DFT results

the aqueous cleavage of the B-N bond of B(NH2)(OH)-NHB(NH2)2 (a cluster model of boron nitride) by acid hydrolysis with H3O⁺, 3 further explicit waters, etchant at 1 mol/L, associative path by PBE0-D3(BJ)/SMD//B3LYP-D4 (remark: this method missed its lab check; the change with temperature is unreliable; probably overstates the barrier, as another protonated group would leave first) → log10 of the per-bond transition state theory rate in s⁻¹ at 80 °C in 1 M etchant 7.0, log10 of the per-bond transition state theory rate in s⁻¹ at 160 °C in 1 M etchant 7.7